With r2SCAN with HSE06 band edges, we obtain for C_{i} in rhombohedral YOF (remark: a lower state may be missing; the host's gap may be too narrow) a transition level above valence band (-1/-2) of 4.33 eV and a transition level below conduction band (-1/-2) of 2.31 eV.

Calculations on a single S adatom on bare TaC(100) with transition-state theory on RPBE with r2SCAN+rVV10's prefactor (remark: the same calculation in r2SCAN+rVV10 missed its lab check on barriers) yield a rate per path of hopping in the easiest direction (25 °C) of 5300 s⁻¹, a rate per path of hopping in the easiest direction (100 °C) of 300000 s⁻¹, a rate per path of hopping in the easiest direction (250 °C) of 3.1e+07 s⁻¹ and a rate per path of hopping in the easiest direction (400 °C) of 4.1e+08 s⁻¹.

With HSE06 (partly with r2SCAN force constants) + T-matrix and Boltzmann transport, we obtain for interstitial Fe in α-Al2O3 in R-3c (charge +3, 1 unpaired electron, no free-carrier scattering, 1e20 defects/cm³, averaged over directions) (remark: the same calculation in r2SCAN missed its lab check on dopants that give free carriers; the defect's scattering is probably a little low; leaves out scattering by the defect's spin or reorientation) a lattice thermal conductivity at 200 K of 43.7 W/(m K), a lattice thermal conductivity at 400 K of 20.2 W/(m K) and a lattice thermal conductivity at 600 K of 14.0 W/(m K).

Calculations on an O atom (of a hydroxyl; neighbours Zn at 1.92 Å (which has 4 O), Zn at 1.95 Å (4 O); H at 0.991 Å; 0.99 Å from the defect) at interstitial H (charge +1; as a hydroxyl; nearest metals Zn at 2.5 Å, Zn at 2.5 Å, Zn at 2.6 Å, Zn at 2.8 Å and Zn at 2.9 Å) in amorphous ternary oxide containing gallium and zinc in a mole ratio of 1 to 5 with r2SCAN (remark: not checked against measurements; a learned potential made the glass; includes a lasting rearrangement of the glass; without the cell's charged background, about 0.2 eV higher per unit of positive charge; with the core hole its sign may differ) yield an initial-state O 1s binding-energy shift (relative to its element's mean in the defect-free film) of 0.40 eV and an initial-state O 1s binding-energy shift (relative to the same atom without the defect) of 0.95 eV.

Calculations on Be/Hf co-substituted wurtzite AlN with cation-site fractions of 8.33% Be and 8.33% Hf (σ = 0, Al40Be4Hf4N48 SQS (one configuration), homogeneous P reversal, wurtzite → h-BN-like → inverted wurtzite) with r2SCAN+rVV10 (remark: not checked against measurements) yield a switching barrier of 175.4 meV per formula unit, an energy of the reversed state relative to the start, with the dopants left in place of -5.4 meV per formula unit and a spontaneous polarization (half the charge switched along c) of 126.8 μC/cm².

Calculations on Ru(acac)2(CO)2 adsorbed on Ru(10-15) precovered with 1.2 acac per nm² (1.69 nm² cell, acac: acetylacetonate) with r2SCAN+rVV10//rev-vdW-DF2 (remark: the same calculation in rev-vdW-DF2 missed its lab check on clean surfaces; an adsorbed state may be short-lived; it binds differently on the clean surface) yield a change in adsorption energy from the clean surface (positive if weaker) of 0.41 eV.

Calculations on a Ga atom (bonded to 4 O; 3.35 Å from the defect) at interstitial H (charge +1; as a hydroxyl; nearest metals Zn at 2.3 Å, Ga at 2.6 Å, Ga at 2.6 Å, Zn at 2.6 Å and Zn at 2.7 Å) in amorphous ternary oxide containing gallium and zinc in a mole ratio of 1 to 1 with r2SCAN (remark: not checked against measurements; a learned potential made the glass; without the cell's charged background, about 0.2 eV higher per unit of positive charge; with the core hole its sign may differ) yield an initial-state Ga 1s binding-energy shift (relative to its element's mean in the defect-free film) of 0.27 eV and an initial-state Ga 1s binding-energy shift (relative to the same atom without the defect) of 0.07 eV.

With harmonic transition-state theory on RPBE//rev-vdW-DF2, we obtain for the reaction Rh(acac)(cod)* → Rh(cod)* + acac* on Rh(111) precovered with 23.5 B per nm² (1.57 nm² cell, acac: acetylacetonate, cod: 1,5-cyclooctadiene) (remark: the layer has a lower arrangement that the search missed; the barrier may be far too high, as the path may not begin at the reactant's lowest pose; the saddle has no imaginary mode on a rigid slab; the surface itself rearranges; the search may have missed a lower arrangement of the layer; DFT didn't follow the whole path; the saddle is mainly another motion than the bond's breaking; may be too fast, as any rise to the separated fragments isn't counted) a log10 of the reaction probability per collision from the gas (300 °C) of -9.2.

Calculations on the band of the O-H stretch of OH bonded to Ru and Si (one mode per cell) at the reacting site after the step O-Ru(C5H5)* + H2O → O-Ru(OH)* + CpH (earlier: RuCp2 binds at O-H and loses Cp as CpH) on OH-terminated α-cristobalite SiO2(101) with 4.9 single Si-OH groups per nm² (simulation cell of 1.6 nm²) with r2SCAN+rVV10 (remark: such values missed their lab check in r2SCAN+rVV10; the product may have lower forms) yield a harmonic wavenumber of 3691 cm-1, an anharmonic wavenumber (Morse estimate) of 3495 cm-1 and a harmonic wavenumber with D in place of H of 2688 cm-1.

With r2SCAN molecular dynamics, we obtain for the recoil ejection of F from the surface of initially bare amorphous InGaZnO4, then modified (O replaced by 2 F: 0.9 per nm²) (kick along the outward normal to the F atom, which has 1 F-In and 1 F-Ga bonds to the surface and is outermost, 1.16 nm² cell at 0 K, one trajectory after a recoil of 6.613 eV) (remark: a learned potential made the glass) a magnetic moment within the F's atomic spheres (at 6.74 fs) of 0.00 μB, a magnetic moment within the F's atomic spheres (at 14.35 fs) of 0.00 μB, a magnetic moment within the F's atomic spheres (at 21.78 fs) of 0.00 μB, a magnetic moment within the F's atomic spheres (at 32.32 fs) of 0.29 μB, a magnetic moment within the F's atomic spheres (at 44.68 fs) of 0.42 μB and a magnetic moment within the F's atomic spheres (at 58.57 fs) of 0.49 μB.

Calculations on a Zr atom (bonded to 1 H at 1.97 Å and 6 O at 2.04 to 2.25 Å; bonded to the added H; 2.9 Å into the amorphous ZrO2 from the interface) at interstitial H (charge -1; 2.0 Å into the amorphous ZrO2 from the interface) in a stack of ZrO2 on Al2O3 (both amorphous) with r2SCAN ΔSCF on HSE06 geometries (remark: atoms' shifts narrowly missed their lab check; one small model of the interface) yield a core-level Zr 3d binding-energy shift (relative to the same atom without the defect) of -0.25 eV.

With r2SCAN+rVV10//rev-vdW-DF2, we obtain for the reaction Ti(N(CH3)2)4* → Ti(N(CH3)2)3* + N(CH3)2* on Si-terminated C54-TiSi2(111) precovered with 8.8 Si per nm² (A = 1.82 nm²) (remark: the same calculation in rev-vdW-DF2 missed its lab check on clean surfaces' barriers; the barrier may be far too high, as the path may not begin at the reactant's lowest pose; the search may have missed a lower arrangement of the layer) an activation barrier from the adsorbed reactant of 0.67 eV and an energy of the transition state relative to the gas-phase reactant of -1.22 eV.

Calculations on Ta/N co-doped BaZrO3 perovskite (1 Ta replacing Zr and 1 N replacing O per 8 f.u.) (most stable configuration found, fully relaxed cell, P4 symmetry) with HSE06 on r2SCAN+rVV10 geometries (remark: not checked against measurements; its symmetry isn't settled) yield a theoretical band gap of 3.8 eV.

With r2SCAN+rVV10, we obtain for Pca2₁ HfO2 with 12.5% Y on cation sites, compensated by vacancies on 3.12% of O sites ((001) layer under equibiaxial strain of 0%, one Hf28Y4O62 special quasi-random cell, domain-wall-free switching with interchange of spacer and polar sublayers) (remark: this method missed its lab check; real films switch at far lower fields) an intrinsic coercive field from the path's steepest slope (forward) of 9.6 MV/cm and an intrinsic coercive field from the path's steepest slope (backward) of 3.2 MV/cm.

With r2SCAN on HSE06 geometries, we obtain for Li on Ga's site next to N on O's site in β-Ga2O3 in C2/m (charge +2, spin 1/2, on the Ga site with 4 O at a mean 1.84 Å and the O site with 3 Ga at a mean 1.87 Å, about C1 symmetry, nucleus: O with 1 N at 1.33 Å and 2 Ga at 2.17 to 2.22 Å, 1.33 Å from the atom with the most spin) a quadrupole coupling eQVzz/h of ¹⁷O of -12.8 MHz and a net spin on the atom (in its Voronoi cell) of 0.177 electrons.

With PBEsol, we obtain for a 6-atom In cluster on bare GaAs(110) (lowest form found, unreacted with the surface) (remark: the same calculation in r2SCAN+rVV10 missed its lab check; the flat form isn't level) a binding energy per atom against isolated adatoms (positive if bound) of 0.42 eV, a binding energy per atom against free atoms (positive if bound) of 2.49 eV, an energy to split into adsorbed clusters of 4 and 2 atoms of 0.84 eV and an energy to split into adsorbed clusters of 3 and 3 atoms of 0.90 eV.

Calculations on Re_{Ga} in GaN (charge +1, spin 1/2, about Cs symmetry, nucleus: N with 1 Re at 1.93 Å and 3 Ga at 1.98 to 2.00 Å, 1.93 Å from the atom with the most spin, mean of 2 alike) with PBEsol on HSE06 geometries (remark: the sign means little, as η is near 1) yield a quadrupole coupling eQVzz/h of ¹⁴N of 0.32 MHz.

With r2SCAN+rVV10//rev-vdW-DF2, we obtain for the reaction Hf(N(CH3)2)4* + H* → Hf(N(CH3)2)3* + HN(CH3)2* on Si-terminated HfSi(210) (axes b < c < a) (remark: this method puts whole depositions too far uphill) a reaction energy (each species adsorbed separately) of -0.91 eV.

Calculations on Pt2Si in I4/mmm, tetragonal (under uniaxial tension along [100], all other stress components relaxed) with PBEsol (remark: not checked against measurements; the crystal gives way abruptly) yield an engineering tensile strain at the peak stress of 8.8 %.

Calculations on the reaction Si-OH + CH3OH → Si-OCH3 + H2O of one molecule with one Si-OH bond in amorphous SiO2 (OH/Si = 1/6, modeled as Si36O75H6) (r(Si–O) = 1.61 Å, θ(Si–O–H) = 121°, one bond selected for low ETS, attacked Si CN = 4 (O), leaving O CN = 1 (H) + 1 (Si)) with PBE0-D3(BJ) on r2SCAN+rVV10 geometries (remark: not checked against measurements; the glass is a bond-switching model; includes a lasting rearrangement of the glass) yield an energy of the molecule beside the bond before it reacts (relative to the free gas and the empty glass) of -0.49 eV.

With optB86b-vdW on r2SCAN geometries, we obtain for Zn dissolved in W in Pm-3n, cubic (remark: the same calculation in r2SCAN missed its lab check on differences between solutes) an equilibrium activation energy of diffusion by vacancies, from its most stable site of 6.23 eV.

With PBEsol ΔSCF on HSE06 geometries, we obtain for an O atom (bonded to 1 H at 0.98 Å, 1 Ga at 1.96 Å, 1 Zn at 1.97 Å and 1 In at 2.26 Å; bonded to the added H; 4.9 Å into the amorphous InGaZnO4 from the interface) at an O vacancy with added 2 H (charge +4; 5.5 Å into the amorphous InGaZnO4 from the interface) in a stack of HfO2 on InGaZnO4 (both amorphous) (remark: atoms' shifts narrowly missed their lab check; one small model of the interface; includes a wider rearrangement of the stack; atoms move off their sites; the passivant doesn't stay bonded at the defect) a core-level O 1s binding-energy shift (relative to the same atom without the defect) of 1.93 eV, an initial-state part of the O 1s shift (relative to the same atom without the defect) of 1.31 eV and a final-state (screening) part of the O 1s shift (relative to the same atom without the defect) of 0.62 eV.

With r2SCAN molecular dynamics, we obtain for the recoil ejection of NH2 from the surface of AlN(0001) with NH2 on three in four of the top Al atoms and NH3 on the rest (single trajectory, recoil energy 5.31 eV, whole NH2 group kicked along the outward surface normal, 1 N–Al bond to the surface, group's N atom 0.57 Å below the topmost atom, 1.00 nm² cell, 0 K) a rise of the NH2 (at 6.83 fs) of 0.53 Å, a rise of the NH2 (at 14.23 fs) of 1.02 Å, a rise of the NH2 (at 22.91 fs) of 1.51 Å, a rise of the NH2 (at 33.41 fs) of 2.02 Å, a rise of the NH2 (at 45.41 fs) of 2.51 Å and a rise of the NH2 (at 60.41 fs) of 3.04 Å.

With r2SCAN, we obtain for Zn2SnO4 (P4122) containing 7.7×10²⁰ cm⁻³ substitutional Si on Zn sites (3.12% site fraction) (ordered neutral dopants, site coordinated by 4 O, undoped-host r2SCAN lattice, point symmetry 2) (remark: not checked against measurements; another form is close in energy, and other methods may prefer it) a mean nearest-neighbor distance of Si of 1.669 Å, a shortest nearest-neighbor distance of Si of 1.660 Å, a longest nearest-neighbor distance of Si of 1.679 Å, a displacement of Si from the lattice site of 0.02 Å, a mean nearest-neighbor distance of the replaced atom in the undoped host of 1.994 Å and a mean linear lattice strain if the cell were freed of 0.138 %.